Calculated properties

When a Cd-for-Pd substitution (next to 2 Ga, 2 Ge and 7 Pd) in Ga1 Ge2 Pd8 in Immm (12.5% Cd doping) is calculated with GGA-PBEsol, the electronic density of states near the Fermi level (within about 0.4 eV) is 0.302 states/eV per atom.
When an In-for-Pd substitution (site 2 of 3) in La4 Pd3 Pt1 in Pmm2 (16.7% In doping) is calculated with LAK, the electronic density of states near the Fermi level (within about 0.4 eV) is 0.720 states/eV per atom.